Calculated properties

reaction Rh(MeCp)(chd)* → Rh(MeCp)* + chd* on Rh(111) precovered with 7.6 CO per nm², 1.57 nm² cell, chd: 1,3-cyclohexadiene by RPBE//rev-vdW-DF2 (remark: the barrier may be too high, as the path starts above the reactants' lowest state; the clean surface's value is doubtful) -> E$_{TS}$(covered) − E$_{TS}$(clean), both relative to the gas phase 0.73 eV